Sr2Fe2O5 (I4/mmm) / r2SCAN+rVV10 / magnetic moment: 0.00 μB/atom
KIrPtB2 (Fdd2) / DFT-PBE / magnetic moment: 0.00 μB/atom
Ba₂FeO₃Br (P4/nmm) / r2SCAN+U+rVV10 / magnetic moment: 0.00 μB/atom
Cu2CoAlS4 (P-4m2) / DFT-r2SCAN / magnetic moment: 0.00 μB/atom
BAsO₃ (R3c) / r2SCAN+D4 / magnetic moment: 0.00 μB/atom
CsPb₂Br₅ (cesium lead bromide) (P2₁/c) / r2SCAN+rVV10 / magnetic moment: 0.00 μB/atom
KHfF5 (Pnma) / DFT-r2SCAN / magnetic moment: 0.00 μB/atom
NaI (F-43m) / DFT-HSE06 / magnetic moment: 0.00 μB/atom
WSb2O6 (P21/c) / r2SCANh / magnetic moment: 0.00 μB/atom
Si₆P₃H₁₁ (P1) / DFT-r2SCAN / magnetic moment: 0.00 μB/atom
MnTi₂VO₈ (manganese titanium vanadium oxide) (Cm) / DFT-PBE / magnetic moment: 0.00 μB/atom
PtSbP (P2₁3) / DFT-PBE / magnetic moment: 0.00 μB/atom